Calculated properties

decomposition of surface-bound MoOCl$_4$ to surface-bound MoOCl$_3$ and Cl on Mo(110) with 10.7 coadsorbed O atoms per nm², lateral cell area: 1.12 nm² by r2SCAN+rVV10//rev-vdW-DF2 (remark: the same calculation in rev-vdW-DF2 missed its lab check on clean surfaces' barriers; the layer has a lower arrangement that the search missed; the barrier may be far too high, as the path may not begin at the reactant's lowest pose; the layer rearranges into a higher form than its reference, and a lower one may exist; a lower path, on which other bonds change too, may exist; the clean surface's value is doubtful) -> E$_{TS}$(covered) − E$_{TS}$(clean), both relative to the gas phase 3.85 eV